[DFT-r2SCAN] Sc2SiO5 in I41/amd, at 600 K: cubic forces at classical thermal displacements percent of harmonic = 19, four phonon percent of heat carrying phonons scattering = 15, tunnelling percent of conductivity = 20
[r2SCAN+U] Fe2TiO4 in C2/c, at 300 K: cubic forces at classical thermal displacements percent of harmonic = 18, four phonon percent of heat carrying phonons scattering = 10, tunnelling percent of conductivity = 22
[DFT-r2SCAN] Y3IrO6 in R-3, at 600 K: cubic forces at classical thermal displacements percent of harmonic = 22, four phonon percent of heat carrying phonons scattering = 8, tunnelling percent of conductivity = 15
[DFT-r2SCAN] Cu4Al in P213, at 600 K: cubic forces at classical thermal displacements percent of harmonic = 26, four phonon percent of heat carrying phonons scattering = 14, tunnelling percent of conductivity = 31